Computed values

At the PBEsol on r2SCAN+rVV10 geometries level, TiO$_2$ in the anatase structure with 1 interstitial Zn accompanying 1 Zn-for-Ti substitution per 16 formula units (energetically preferred among the configurations studied, free of stress, space group No. 25 (Pmm2), a ≤ b (ideal anatase host axes)) (remark: not checked against measurements; functionals give different space groups) shows a mean Zn Born charge Z* parallel to a of 2.34 e, an average Z*$_{bb}$(Zn) of 2.34 e, a mean cc component of the Born effective charge tensor of Zn of 2.36 e, a mean Ti Born charge Z* parallel to a of 6.48 e, an average Z*$_{bb}$(Ti) of 6.28 e and a mean cc component of the Born effective charge tensor of Ti of 5.61 e.